DFT results

[r2SCAN+D3(BJ)] RbCaCO3F in No. 187: total (electronic + ionic) dielectric constant = 6.8